Crystal, Case, Theory, Remark, Result
amorphous In-Ga oxide (In:Ga = 3:1), "O atom (of a hydroxyl; neighbours In at 2.14 Å (which has 6 O), In at 2.25 Å (6 O), In at 2.27 Å (6 O); H at 0.995 Å; 0.99 Å from the defect) at an O vacancy holding two H (charge +2; as one H on metal and a hydroxyl; the missing O was bonded to 1 In and 2 Ga; nearest metals In at 1.8 Å, Ga at 1.8 Å, Ga at 2.7 Å, Ga at 2.9 Å and Ga at 3.5 Å)", LAK on r2SCAN geometries, such values missed their lab check; a learned potential made the glass, C_Q (e²qQ/h) of ¹⁷O -4.76 MHz; ηQ 0.47
free-standing rutile (P42/mnm) SnO2(101) slab with 6 cation layers, with 3 HF taken up on each face per 27 Å² cell, r2SCAN+rVV10, not checked against measurements, "mean F–cation distance for F atoms bonded to 1 cation at the surface 1.96 angstrom; average Bader charge q(F) at surface sites with 1 nearest-neighbour cation -0.75 e; mean net charge (Bader) on surface FH with no bonded cation neighbours 0.01 e; mean surface M–(μ_3-O) bond distance 2.05 angstrom; Bader partial charge averaged over surface oxygen atoms bridging 3 cations -1.30 e; avg. M–OH bond length (surface OH, bound to 2 cations) 2.06 angstrom"
polar o-phase (Pca21) Hf0.5Zr0.5O2 (111) film with 2 layers of metal ions and vacuum on both sides, "polar axis c, Hf and Zr in alternate planes, with 1 × (OH⁻ added on the positive face and H⁺ added on the negative face) per 45 Å² cell", HSE06 on r2SCAN+rVV10 geometries, not checked against measurements; sensitive to the arrangement of H, "vacuum level difference between the polar faces (positive minus negative) 0.42 eV; change in ionization potential relative to the bare film (from the bulk VBM, averaged over both surfaces) -0.47 eV"
cleavage of adsorbed SiHBr into adsorbed SiH and one Br adatom on the Si-terminated (021) face of TiSi2 in the C49 structure (lattice constants ordered a < c < b), -, optB88-vdW//rev-vdW-DF2, not checked against measurements, ΔE of reaction with adsorbates at infinite separation -0.62 eV